Y2O3(111) (bixbyite, hydroxylated, bridging OH: 3.1 nm⁻²), surface Y atom (bonded to 5 O, and to O of the adsorbate; 1.3 Å below the adsorbate-free surface's top heavy atom) beside the adsorbed product of the step OH* + CF3COOH → O2CCF3* + H2O, areal coverage of 0.52 per square nanometer by HSE06 ΔSCF on r2SCAN+rVV10 geometries (remark: its lab check passed, but had no case like this; its calibration, in a metal, may not carry over; the product may have lower forms; less sure for a transition metal in a compound) → binding energy Eb of the yttrium 3d5/2 level with respect to the vacuum level of the surface without adsorbates (calibrated to one measured line) 160.23 eV